Computed values

[rev-vdW-DF2] Al(C2H5)2Cp adsorbed on Al/Cu-terminated η2-CuAl(001) (axes b < c < a) (remark: an adsorbate's ring lies on the surface, and has nearly left its metal): d_min(Al–Cu), adsorbate Al to surface Cu = 2.42 angstrom, shortest Al-Al bond length at the adsorbate/surface interface = 2.77 angstrom, d_min(C–Al), adsorbate C to surface Al = 2.08 angstrom, longest intra-adsorbate Al-C bond length = 2.29 angstrom, longest C-C bond length in the adsorbate = 1.57 angstrom
[LDA] HfO2:(Sc,Mo) in the polar Pca2₁ phase, on 12.5% and 6.25% of cation sites respectively, unstressed, one Hf26Sc4Mo2O64 SQS, uniform polarization inversion, SA-type oxygen displacement across the cation planes, Pbcm structure on the path (remark: not checked against measurements): ferroelectric switching barrier = 162.2 meV per formula unit, E_reversed − E_initial (dopants fixed in place) = -0.9 meV per formula unit, P_s along c (ΔP/2) = 70.3 μC cm⁻²
[PBEsol on HSE06 geometries] zinc-blende GaAs (#216), Te-vacancy pair (Te_As–V_Ga), charge -1, spin 1/2, about Cs symmetry, nucleus: As with 4 Ga at 2.45 to 2.47 Å, 4.05 Å from the atom with the most spin (remark: sensitive to the k-mesh): integrated spin magnetization in the atom's Voronoi volume = 0.034 electrons
[r2SCAN] amorphous Ga-Zn-O with Ga:Zn = 1:1, O atom (bonded to 2 Ga and 1 Zn; 3.31 Å from the defect) at an O vacancy holding one H (charge +1; as H on metal; the missing O was bonded to 2 Ga and 2 Zn; nearest metals Ga at 1.8 Å, Ga at 2.1 Å, Zn at 2.4 Å, Zn at 2.4 Å and Zn at 3.5 Å) (remark: such values missed their lab check; a learned potential made the glass): ¹⁷O quadrupolar coupling constant C_Q = 5.39 MHz, EFG asymmetry parameter η = 0.56
[RPBE//rev-vdW-DF2] reaction Ir(MeCp)* → Ir* + (MeCp)* on Ir(100): E_a from the adsorbed reactant = 2.08 eV
[harmonic transition-state theory on optB88-vdW//rev-vdW-DF2] the reaction Ta(CH3)(NH3)Cl2* → Ta(NH3)Cl2* + CH3* on N-terminated ε-TaN(10-11) (remark: the same calculation in rev-vdW-DF2 missed its lab check on barriers): log10(k_f/s⁻¹) at 200 °C = 7.7, log10(k_f/s⁻¹) at 300 °C = 8.7, log10(k_f/s⁻¹) at 400 °C = 9.5
[r2SCAN+rVV10] m-Hf0.5Zr0.5O2 (P21/c) with 1.56% Se on the anion sublattice, fully relaxed, single Hf16Zr16O63Se SQS: effective CN of Se = 3.7, average length of bonds to Se = 2.570 angstrom
[LDA] AlN with dual cation substitution by Be (12.5%) and Sn (12.5%) in the layered-hexagonal (h-BN-type) phase, layers held planar, fully relaxed, single Al36Be6Sn6N48 SQS (remark: not checked against measurements): a = 3.270 angstrom, c-axis length = 4.302 angstrom
[HISS + one-dimensional multiphonon theory with HSE06 coupling] bixbyite In2O3 (#206), Re on the In site, at the In site with 6 O neighbors (average distance 2.18 Å), spin moment 2 μB in the +2 charge state and 3 μB in the +1 charge state, with the +2 charge state in a metastable structure (remark: other routes probably dominate; such values missed their lab check badly, and real capture can be far faster): direct nonradiative multiphonon electron capture cross section at T = 300 K, initial charge state +2 = 6.3e-17 cm²
[rev-vdW-DF2] the reaction Cu(CH3NC(CH2)NCH3)* → Cu* + CH3NC(CH2)NCH3* on Al/Cu-terminated θ-CuAl2(101) (remark: this method puts whole depositions too far uphill): ΔE_r (each adsorbed species calculated separately) = -0.02 eV
[harmonic transition-state theory on RPBE//rev-vdW-DF2] reaction Ru(EtCp)(dmpd)* → Ru(CH3C(CH)CHC(CH2)CH3)(EtCp)* + H* on Ru(10-15) precovered with 5.9 NH per nm², 1.69 nm² cell, dmpd: 2,4-dimethylpentadienyl (remark: the layer rearranges into a higher form than its reference, and a lower one may exist; the search may have missed a lower arrangement of the layer; may be too fast, as any rise to the separated fragments isn't counted; the reactant is unbound in this method, so this means little): log10(k_f/s⁻¹) at 200 °C = 12.0, log10(k_f/s⁻¹) at 300 °C = 12.2, log10(k_f/s⁻¹) at 400 °C = 12.4
[r2SCAN+rVV10] amorphous GeS2, one Kr atom, at one cell's lowest site, centred 3.81 Å from the nearest atom of the undisturbed glass, closest contact Kr to S 3.82 Å, at rest (remark: a learned potential made the glass): ω_harm of the guest (highest mode, fixed host) = 40 cm-1, 2nd largest harmonic wavenumber of the guest species with the host immobilized = 30 cm-1, ω_harm of the guest (3rd highest mode, fixed host) = 30 cm-1
[HSE06] F doping on the O site in an amorphous HfO2 capacitor stack with Ru(0001) electrodes on both sides, site in the amorphous HfO2 film with 3 Hf bonds, 4.0 Å from the electrode's outermost plane at interface 1, 10.5×10¹³ cm⁻² (remark: one site in one model; the defect moves or rebonds away from this site; run without spin; only its sign was checked against measurements): change in electron barrier height, ΔΦ_B,n (positive = higher EWF) = -0.07 eV
[r2SCAN] diamond (C), O-Sn pair (O_C–Sn_C), most stable configuration of each charge state: lowest eigenvalue of the elastic dipole tensor in charge state -1, with the Fermi level at the VBM (positive for lattice expansion) = 21.8 eV, intermediate principal double-force moment of the defect (elastic dipole, positive = expansive), charge -1, Fermi level at the top of the valence band = 61.5 eV, elastic dipole tensor, max. principal value (q = -1, E_F at VBM, > 0 for expansion) = 83.6 eV
[ωB97X-D3(BJ)] gaseous TaCp2Cl3: total dipole moment = 6.91 D
[PBEsol on r2SCAN geometries] single interstitial Sr atom in a-Si2N2O, charge state +2, E_F at midgap, averaged over the lowest-energy site of each cell (remark: not checked against measurements; a learned potential made the glass; the guest binds to a flaw of the glass in some cells): heat of solution relative to bulk Sr = -1.74 eV, solution energy (atomic Sr reference) = -3.55 eV
[RPBE//rev-vdW-DF2] Si3H8* → SiH3SiH2SiH2* + H* on the Si-terminated tetragonal WSi2(112) surface with 4.0 N(CH3)2/nm² preadsorbed, lateral cell area: 1.24 nm² (remark: not checked against measurements): ΔE_r (each adsorbed species calculated separately) = 0.02 eV
[LC-ωPBE-D3(BJ)/SMD//B3LYP-D4] wet-chemical scission of the aluminum silicate model compound SiF3–OAl(OH)2(H2O) at its Si–O linkage by F⁻ in aqueous medium, 3 additional explicit H₂O, etchant at 1 mol L⁻¹, associative reaction path (remark: this method missed its lab check; includes the metal's uptake of water; the metal may hold too few waters; forms with a further bridge, which can be much lower, were left out): Gibbs free energy change for forming the third intermediate (adduct) from the isolated reactants at 25 °C = -25.2 kJ/mol, free energy of the adduct INT4 relative to the isolated reactants at 25 °C = -17.0 kJ/mol, free-energy difference at 25 °C (fifth transition state, with Si–O cleavage, minus separated reactants) = 9.0 kJ/mol, Gibbs free energy of the product complex relative to the separated reactants at 25 °C = -10.4 kJ/mol
[r2SCAN+rVV10] hydroxylated bixbyite Y2O3(111), with 3.1 bridging OH per nm², O atom (in C2H5O; bonded to C, and to Y of the surface; accepting 2 H bonds from O) of reacted EtOH (split into C2H5O (on Y) and H (on O)), coverage 0.52 per nm² (remark: other products may be lower): r(O-C) = 1.38 angstrom, O–Y bond length to the surface = 2.19 angstrom, closest H···acceptor contact distance in hydrogen bonds received from O–H groups = 2.04 angstrom, Δz above the uppermost heavy atom of the adsorbate-free surface = 0.7 angstrom
[r2SCAN+rVV10] amorphous phase of InGaZnO4, reaction Zn-O + HCl → Zn-Cl + H-O of one molecule with one Zn-O bond, at one 1.98 Å bond picked as typical, with the attacked Zn bonded to 4 O, and the leaving O to 3 Zn and 1 In at angles of 86°, 109° and 114° to the bond, before the molecule comes (remark: a learned potential made the glass): net charge on the attacked Zn by Bader partitioning = 1.28 e, Bader charge q(O) of the leaving atom = -1.26 e
[HSE06 on r2SCAN+rVV10 geometries] antipolar o-ZrO2 (Pbca) with 3.12% Zn cation substitution compensated by 1.56% vacancies on the O sublattice, lattice-matched to the polar phase's (001) plane under 0% biaxial strain, own minimum-energy orientation, cation disorder from a single Zr31ZnO63 SQS (remark: not checked against measurements): theoretical bandgap energy (counting any defect levels) = 5.1 eV
[rev-vdW-DF2] bare rutile TiO2(110), ordered monolayer of the phosphonic acid C12H24F3O3P (R-PO(OH)2 → RPO3H* + H*, R = 12,12,12-trifluorododecyl, H* on a surface anion), 2.61 molecules per nm², 1 per cell (remark: sensitive to the slab's thickness): number of tail bonds in the gauche conformation = 0 per cell, mean number of adsorbate–substrate bonds = 2 per molecule, average O(molecule)–Ti(surface) bond distance = 2.04 angstrom
[r2SCAN+rVV10] HfO2:(Y,Nb) in the polar Pca2₁ phase, on 6.25% and 6.25% of cation sites respectively, (001) layer under equibiaxial strain of 0%, one Hf28Y2Nb2O64 special quasi-random cell, domain-wall-free switching through Pbcm with oxygen displaced across the cation layers: mean anion displacement between the two polarization states, relative to the cations = 0.694 angstrom, effective anion charge averaged over the switching path = -2.03 e
[r2SCAN] amorphous In-Ga-Zn oxide (In:Ga:Zn = 1:2:1), O atom (bonded to 1 In and 2 Ga; 2.89 Å from the defect) at an O vacancy holding one H (charge -1; as H on metal; the missing O was bonded to 2 In and 1 Ga; nearest metals Zn at 1.6 Å, Ga at 1.7 Å, In at 2.3 Å, In at 2.5 Å and In at 3.7 Å) (remark: such values missed their lab check; a learned potential made the glass; metals trap two of the electrons, and in HSE06 such forms are almost never as stable as charge +1): ¹⁷O quadrupolar coupling constant C_Q = 5.84 MHz, EFG asymmetry parameter η = 0.73
[HISS] β-Ga2O3 (#12), Cd on the Ga site, on Ga bonded to 6 O at 2.00 Å on average, magnetization 2 μB per cell at charge +1 and 1 μB per cell at charge 0 (remark: such values missed their lab check): spectral width of the emission at T = 0 K (e⁻ capture, initial q = +1) = 0.57 eV
[r2SCAN] interstitial Ca in PSG, P/Si = 0.125, charge state +1, E_F at midgap, averaged over the lowest-energy site of each cell (remark: not checked against measurements; the glass is a bond-switching model; charge or spin leaves the guest in some cells): heat of solution relative to bulk Ca = -1.59 eV, solution energy (atomic Ca reference) = -3.69 eV
[RPBE//r2SCAN+rVV10] Si0.5Ge0.5(100)-(2×1), with one Cl on each dimer atom, etch step (*Ge)(*Si)GeCl2 + Cl(g) → (*Si)GeCl3 + *Ge• (Cl• breaking the Ge-Ge back bond; once the site has reacted with 1 Cl2), at a site where one Ge atom starts bonded to Cl at 2.18, Cl at 2.27, Si at 2.44, Ge at 2.53 Å, 1.22 nm² cell (remark: r2SCAN+rVV10 missed its lab check on barriers; includes the strain of a crowded layer; one random arrangement of the alloy; semilocal DFT tends to lower or remove radicals' barriers; the saddle may be that of another motion): activation energy from the adsorbed state = 0.32 eV, reverse activation barrier, E_a,rev = 1.45 eV
[ωB97M-V//ωB97X-D3(BJ)] gas-phase ligand-exchange reaction SiHF3 + SiH4 → SiH2F2 + SiH3F (remark: not checked against measurements): ΔH_rxn at 298 K = 35.6 kJ/mol, reaction Gibbs energy Δ_rG at 100 °C and 1 bar = 28.8 kJ/mol, reaction Gibbs energy Δ_rG at 200 °C and 1 bar = 27.1 kJ/mol, reaction Gibbs energy Δ_rG at 300 °C and 1 bar = 25.5 kJ/mol, reaction Gibbs energy Δ_rG at 400 °C and 1 bar = 23.8 kJ/mol
[r2SCAN+rVV10] amorphous phase of HfAl2O5, one N2 molecule, saddle-point configuration at one amorphous cell's bottleneck, nearest atom 1.89 Å from the bottleneck center in the gas-free matrix, minimum penetrant–matrix distance N–O 2.03 Å (remark: a learned potential made the glass; for the intact gas, which may also react with the glass; the gas reacts beyond the saddle; the gas is partly an ion, which semilocal DFT favours; a lower path may be missing): ω_harm of the guest (highest mode, fixed host) = 2230 cm-1, 2nd largest harmonic wavenumber of the guest species with the host immobilized = 630 cm-1, ω_harm of the guest (3rd highest mode, fixed host) = 500 cm-1, 4th highest harmonic frequency of the guest (host atoms fixed) = 390 cm-1, 5th highest harmonic frequency of the guest (host atoms fixed) = 300 cm-1
[rev-vdW-DF2] reaction Sc(Me-amd)Cp2(g) + 2 SiHCl3(g) → ScSi(s) + SiCl4(g) + 5/2 CpH(g) + 1/4 C2H2(g) + HCN(g) + 5/4 H2(g) + 1/2 N2(g) + 2 HCl(g), Me-amd: N,N'-dimethylacetamidinate (remark: this method missed its lab check, putting depositions too far uphill): electronic energy change of the reaction, ΔE = 7.48 eV, ΔG at 200 °C with each gas at 1 bar = 3.31 eV, ΔG at 300 °C with each gas at 1 bar = 2.57 eV, ΔG at 400 °C with each gas at 1 bar = 1.83 eV
[r2SCAN with HSE06 band edges] MgZn7Se8 (F-43m), C on Mg's site, an ordered alloy (remark: the host's gap may be too narrow): charge-state transition level (2+/+) referenced to the VBM = 0.86 eV, charge-state transition level (2+/+) under the CBM = 1.64 eV, charge-state transition level (+/0) referenced to the VBM = 1.37 eV, charge-state transition level (+/0) under the CBM = 1.13 eV
[r2SCAN] amorphous Ga-Zn-O with Ga:Zn = 1:2, O atom (bonded to 4 Zn; 3.58 Å from the defect) at an O vacancy with one H 2.6 Å away (charge -1; as H on metal; the missing O was bonded to 4 Zn; the metals nearest to the vacant site are Zn at 1.5 Å, Zn at 1.6 Å, Zn at 1.8 Å, Zn at 2.1 Å and Zn at 3.5 Å) (remark: such values missed their lab check; a learned potential made the glass; metals trap two of the electrons, and in HSE06 such forms are almost never as stable as charge +1): ¹⁷O quadrupolar coupling constant C_Q = 2.92 MHz, EFG asymmetry parameter η = 0.37